{"formula": "Ca2Mg3La", "sg": "P4/mmm", "case": "Sr substituting for La, 1 in 4", "xc": "r2SCAN+SOC", "electronic density of states near the Fermi level (within about 0.4 eV) [states/eV per atom]": 0.878}
{"formula": "HfPd6Ta", "sg": "P63/mmc", "case": "neutral C_i, periodic cell with 32 atoms", "xc": "PBEsol", "electronic density of states near the Fermi level (within about 0.4 eV) [states/eV per atom]": 0.359}
{"formula": "NbMoCo6", "sg": "Pmm2", "case": "Fe substituting for Mo, 1 in 4", "xc": "PBEsol", "electronic density of states near the Fermi level (within about 0.4 eV) [states/eV per atom]": 1.216, "degree of spin polarisation around EF [%]": -4.19, "net spin magnetization integrated over the cell [μ_B]": 12.64, "maximum local spin moment [μ_B]": 1.831}
{"formula": "C5Nb2Si2Zr", "sg": "P3m1", "case": "B_C (next to 4 Nb), 1 out of 20", "xc": "r²SCAN", "electronic density of states near the Fermi level (within about 0.4 eV) [states/eV per atom]": 0.252}
{"formula": "PTeU", "sg": "I4/mmm", "case": "neutral P_Te, periodic cell with 30 atoms", "xc": "PBEsol+SOC", "remark": "doubtful", "electronic density of states near the Fermi level (within about 0.4 eV) [states/eV per atom]": 1.634, "net spin magnetization integrated over the cell [μ_B]": 9.403, "maximum local spin moment [μ_B]": 0.986, "magnitude of the largest atomic orbital magnetic moment [μ_B]": 1.485}
{"formula": "FeO6Sn2Zn", "sg": "R3", "xc": "WC", "electronic density of states near the Fermi level (within about 0.4 eV) [states/eV per atom]": 0.356, "degree of spin polarisation around EF [%]": -95.16, "maximum local spin moment [μ_B]": 3.667}
{"formula": "Ru6Ti5Zn", "sg": "Immm", "case": "neutral Zn_Ti (site 1 of 3), periodic cell with 24 atoms", "xc": "r2SCAN+SOC", "electronic density of states near the Fermi level (within about 0.4 eV) [states/eV per atom]": 0.539}
{"formula": "AuLa2Pd3Sb4", "sg": "C222", "case": "Pb_Sb (site 2 of 3), 1 out of 12", "xc": "SG4", "electronic density of states near the Fermi level (within about 0.4 eV) [states/eV per atom]": 0.377}
{"formula": "C5Nb3VW", "sg": "R3m", "xc": "HSE06", "electronic density of states near the Fermi level (within about 0.4 eV) [states/eV per atom]": 0.387}
{"formula": "Al2C2Nb3Zr", "sg": "P3m1", "case": "B_C (next to 3 Nb and 3 Zr), 1 out of 8", "xc": "mTASK", "electronic density of states near the Fermi level (within about 0.4 eV) [states/eV per atom]": 0.309}
{"formula": "BiN2Sc4Sn", "sg": "P-6m2", "xc": "HSEsol", "electronic density of states near the Fermi level (within about 0.4 eV) [states/eV per atom]": 0.376}
{"formula": "InScZn", "sg": "P63mc", "case": "neutral Zn_i, periodic cell with 36 atoms", "xc": "r²SCAN", "electronic density of states near the Fermi level (within about 0.4 eV) [states/eV per atom]": 0.342}
{"formula": "As3Cd3Pb2Sb3Sn", "sg": "Cm", "xc": "r²SCAN", "electronic density of states near the Fermi level (within about 0.4 eV) [states/eV per atom]": 0.137, "G_VRH [GPa]": 16.50, "Hill-averaged Young's modulus [GPa]": 43.77, "energy relative to the composition-weighted average of CdSnAsSb and CdPbAsSb in their R3m forms [meV atom⁻¹]": -0.779, "Poisson's ratio (Hill)": 0.327, "longitudinal sound velocity vl (polycrystalline) [km/s]": 3.212}
{"formula": "cubic BHf", "xc": "PBEsol", "electronic density of states near the Fermi level (within about 0.4 eV) [states/eV per atom]": 0.583}
{"formula": "TiW", "sg": "R3", "xc": "HSE06", "remark": "doubtful: the average over energy may be far from the value at the Fermi level itself, and can even change the other way", "electronic density of states near the Fermi level (within about 0.4 eV) [states/eV per atom]": 0.620}
{"formula": "AlGe3Rh4Y2", "sg": "P-4m2", "xc": "LAK", "electronic density of states near the Fermi level (within about 0.4 eV) [states/eV per atom]": 0.556}
{"formula": "Ag6ZnGa5", "sg": "C2/m", "case": "neutral Ag-on-Ga antisite (next to 6 Ag and 6 Ga), 36-atom cell", "xc": "r²SCAN", "electronic density of states near the Fermi level (within about 0.4 eV) [states/eV per atom]": 0.299}
{"formula": "CoHfIrZr", "sg": "F-43m", "xc": "r²SCAN", "remark": "not the ground state", "electronic density of states near the Fermi level (within about 0.4 eV) [states/eV per atom]": 0.512, "degree of spin polarisation around EF [%]": 36.27, "maximum local spin moment [μ_B]": 1.699}
{"formula": "Al2InPdRh2Zr3", "sg": "Amm2", "xc": "WC", "electronic density of states near the Fermi level (within about 0.4 eV) [states/eV per atom]": 0.501}
{"formula": "Hf3N8Ti2Zr3", "sg": "Cm", "case": "neutral V_Zr (site 2 of 3), periodic cell with 48 atoms", "xc": "HSE06", "electronic density of states near the Fermi level (within about 0.4 eV) [states/eV per atom]": 0.251}
{"formula": "Se4TiZr", "sg": "P2/m", "case": "Bi_Se (next to 2 Ti and 1 Zr), 1 out of 16", "xc": "r2SCAN+D3(BJ)", "electronic density of states near the Fermi level (within about 0.4 eV) [states/eV per atom]": 0.331}
{"formula": "α-Sn", "sg": "Fd-3m", "case": "Se substituting for Sn, 1 in 32", "xc": "PBEsol", "remark": "doubtful: the average over energy may be far from the value at the Fermi level itself, and can even change the other way", "electronic density of states near the Fermi level (within about 0.4 eV) [states/eV per atom]": 0.200}
{"formula": "CuGa3La2Zn4", "sg": "C222", "xc": "PBEsol", "electronic density of states near the Fermi level (within about 0.4 eV) [states/eV per atom]": 0.470}
{"formula": "Ag2Ni3Pd3Sn4", "sg": "P2/m", "case": "neutral V_Sn (site 2 of 2), periodic cell with 24 atoms", "xc": "r²SCAN", "electronic density of states near the Fermi level (within about 0.4 eV) [states/eV per atom]": 0.484}
{"formula": "CaIrNiP2", "sg": "I-4m2", "case": "Te substituting for P, 1 in 10", "xc": "r²SCAN", "electronic density of states near the Fermi level (within about 0.4 eV) [states/eV per atom]": 0.450}
{"formula": "CGe6Si", "sg": "R3m", "case": "neutral V_Ge (site 1 of 6), periodic cell with 32 atoms", "xc": "PBEsol", "electronic density of states near the Fermi level (within about 0.4 eV) [states/eV per atom]": 0.260}
{"formula": "AlMo4W", "sg": "P-1", "xc": "HSE06", "electronic density of states near the Fermi level (within about 0.4 eV) [states/eV per atom]": 0.413}
{"formula": "N4TiZr3", "sg": "I4/mmm", "xc": "PBEsol", "electronic density of states near the Fermi level (within about 0.4 eV) [states/eV per atom]": 0.391}
{"formula": "L11 CuPt", "case": "Cd_Pt, dopant: Cd, 12.5%", "xc": "EV93", "electronic density of states near the Fermi level (within about 0.4 eV) [states/eV per atom]": 0.512}
{"formula": "C2N3NbZr4", "sg": "R3m", "xc": "PBEsol", "electronic density of states near the Fermi level (within about 0.4 eV) [states/eV per atom]": 0.275}
{"formula": "CoGe2RuY", "sg": "I-4m2", "case": "As_Ge, dopant: As, 25%", "xc": "PBEsol", "electronic density of states near the Fermi level (within about 0.4 eV) [states/eV per atom]": 0.483}
{"formula": "Al4CoRhRu2", "sg": "R-3m", "case": "neutral Al_Rh, periodic cell with 32 atoms", "xc": "LDA", "electronic density of states near the Fermi level (within about 0.4 eV) [states/eV per atom]": 0.351}